Calculated properties

[DD-PBE0 on HSE06 geometries] zinc blende GaAs [F-43m], vacancy on the gallium sublattice (V(Ga)), charge 0, spin 3/2, about C3v symmetry, nucleus: As with 4 Ga at 2.45 to 2.47 Å, 4.02 Å from the atom with the most spin, mean of 3 alike (remark: the isotropic part lacks core polarization): Fermi contact hyperfine constant of ⁷⁵As = 10.5 MHz, ⁷⁵As anisotropic hyperfine constant b (A∥ = a + 2b) = 5.42 MHz